We ran DFT (PBEsol) on the band of the bend of OH bonded to Si (the higher in wavenumber of 2 such; 3 modes per cell) at the reacting site after the step O-H* + HfCl4 → O-HfCl3* + HCl on alpha-quartz SiO₂(0001) carrying 9.7 geminal silanols per square nanometre (cell covering 1.4 square nanometres) (remark: not checked against measurements; the product may have lower forms) and found that its infrared band strength per cell for out-of-plane polarisation is 1.6 km/mol. We ran r2SCAN ΔSCF on HSE06 geometries on an O atom (bonded to 2 Si at 1.61 to 1.62 Å with an angle of 153°; 2.5 Å from the defect's centre; 4.9 Å into the amorphous SiO2 from the other interface) at an O vacancy (charge 0; 5.5 Å into the amorphous SiO2 from the interface) in a stack of SiO₂/Si₀.₇₅Ge₀.₂₅(110) strained to Si (remark: atoms' shifts narrowly missed their lab check; one small model of the interface) and found that its ΔBE (O 1s, same atom, with defect minus without) is -0.12 eV. We ran r2SCAN with HSE06 band edges on P on O's site in MgAl2O4 spinel (Fd-3m) (remark: a further charge may be stable; this method missed its lab check) and found that its highest stable defect charge state is 3 e and its q_min (lowest stable charge state) is -1 e. We ran r2SCAN on HSE06 geometries on the silicon–carbon complex (Si_Ga–C_O) in beta-Ga₂O₃ (charge 0, spin 1/2, on the Ga site with 4 O at a mean 1.84 Å and the O site with 3 Ga at a mean 1.87 Å, about C1 symmetry, nucleus: O with 1 Si at 1.67 Å and 2 Ga at 2.01 to 2.06 Å, 2.8 Å from the atom with the most spin) and found that its ¹⁷O quadrupole coupling constant is 4.48 MHz and its Voronoi spin population of the atom is 0.024 electrons. We ran LC-ωPBE-D3(BJ)/SMD//B3LYP-D4 on H₃PO₄-promoted Si–N hydrolysis of the silicon nitride model cluster SiF₃-NHSiF₃ in water (1 M etchant, 3 more waters treated explicitly, associative channel) (remark: this method missed its lab check) and found that its ΔG of the reactant complex vs. separated reactants (25 °C) is 19.0 kJ/mol, its Gibbs free energy of the first intermediate (adduct) relative to the separated reactants at 25 °C is -7.8 kJ/mol, its ΔG(separated reactants → TS2) for Si–O bond formation with transfer of H at 25 °C is 29.3 kJ/mol, its ΔG(IM2) relative to isolated reactants (adduct, T = 25 °C) is 3.0 kJ/mol, its ΔG‡ of TS3 (step with 2 H transfers) with respect to the separated reactants at 25 °C is 23.3 kJ/mol and its relative Gibbs energy of intermediate 3 (adduct, 25 °C, separated reactants = 0) is -21.1 kJ/mol. We ran r2SCAN+rVV10 on a wurtzite Al₀.₆₇Sc₀.₃₃N(0001) thin-film capacitor with its top and bottom Mo(110) electrodes shorted together (8 cation planes thick, ordered alloy with zigzag chains of the rarer cation, bcc Mo strained to fit the film, abrupt single-domain model, with Nb in place of the metal of the electrode's first plane at its top interface, polarized toward the top interface, planes counted from the interface that the polarization points away from) (remark: not checked against measurements) and found that its layer-averaged cation Bader charge (cation layer 7) is 2.22 e and its layer-averaged cation Bader charge (cation layer 8) is 1.90 e. We ran r2SCAN ΔSCF on r2SCAN+rVV10 geometries on a surface O atom (bonded to 2 Ru, and to Si of the adsorbate; 0.6 Å above the adsorbate-free surface's top heavy atom) beside reacted SiH2(NEt2)2 (split into C8H20N2Si (on O and Ru) and 2 × H (on Ru)) on Ru(0001) with a quarter monolayer of atomic oxygen adsorbed at hcp hollows in a (2×2) arrangement (coverage = 0.57/nm2) (remark: its lab check passed, but had no case like this; other products may be lower) and found that its binding energy of the O 1s photoemission line (zero at the Fermi level, calibrated using one measured line) is 529.76 eV. When the reaction HfCpCl2* → HfCl2* + (Cp)* on Hf/N-terminated HfN(100) is calculated with harmonic transition-state theory on rev-vdW-DF2 (remark: this method missed its lab check on barriers; a much lower path may exist; DFT didn't follow the whole path), the log₁₀ of the forward rate constant k_f (s⁻¹) at 200 °C is -1.3, the log₁₀ of the forward rate constant k_f (s⁻¹) at 300 °C is 1.1, the log₁₀ of the forward rate constant k_f (s⁻¹) at 400 °C is 2.9 and the lg(k_rev/s⁻¹) at 300 °C, site-normalised, unit coverages is 3.5.